Calculated properties

Q: What does LDA give for the (101) As<sub>2</sub>CaCo<sub>2</sub> surface (I4/mmm) (7.4 Å thick film) (remark: doubtful: it includes the strain energy of another functional's geometry)?
A: The specific surface energy is 1.29 J m⁻².

Task: estimate the LDA result for the (11-20) GaHf surface (P-6m2) (10.9 Å thick film) (remark: doubtful: it includes the strain energy of another functional's geometry).
Answer: specific surface energy 1.48 J m⁻²

Q: What does PBE give for the (001) ClNaO<sub>3</sub> surface (P2<sub>1</sub>/m) (18.7 Å thick film) (remark: doubtful: it includes the strain energy of another functional's geometry)?
A: The specific surface energy is 0.05 J m⁻².

Q: What does PBEsol give for the (010) face of Sb<sub>2</sub>Te<sub>3</sub> (antimony telluride) (Immm) (9.4 Å thick film)?
A: The specific surface energy is 0.25 J m⁻².

Q: What does PET-OMat-S (machine-learned potential) give for the (110) surface of HfTiGe2Si2 (F222) (4.3 Å film)?
A: The specific surface energy is 1.08 J m⁻².

Q: What does PBEsol give for the (100) CeOSbZn surface (P4/nmm) (6.1 Å thick film)?
A: The specific surface energy is 0.82 J m⁻².

Task: estimate the PET-OMat-S+D3(BJ) (machine-learned potential) result for the (11-20) BrClNa<sub>2</sub> surface (R-3m) (11.9 Å thick film).
Answer: specific surface energy 0.45 J m⁻²

Q: What does SevenNet-0 (machine-learned potential) give for the (010) MgMnS<sub>2</sub> surface (Cm) (7.3 Å thick film) (remark: not the ground state)?
A: The specific surface energy is 0.31 J m⁻².